Simulation summary

Ru3RhAl4 (space group P4/mmm), (110) facet, 8.4 Å thick; r2SCAN; mean distance to the nearest neighbour 2.556 Å; distance between the film's outermost nuclei 6.322 Å; shortest distance between two atoms 2.525 Å
zircon-type ytterbium vanadate, (100) facet, 3.5 Å thick; PBEsol; mean distance to the nearest neighbour 1.797 Å; distance between the film's outermost nuclei 2.504 Å; shortest distance between two atoms 1.696 Å